NbO-type tungsten mononitride, (001)-plane biaxial strain: +1%
functional: r2SCAN
product of resistivity and electron mean free path along the c direction: 11.97 10⁻¹⁶ Ω m²
E_strain: 6.398 meV atom⁻¹
mean in-plane normal stress in the tension-positive convention: 8.725 GPa

dinitrogen monoxide in Pnma, No. 62
functional: HSE06+D3
remark: without LO-TO splitting
highest optical phonon frequency at Γ: 2499 cm-1